At the DFT (LDA) level, W₃NbTa₂ (space group Pm) shows a volume of 16 Å³ per atom.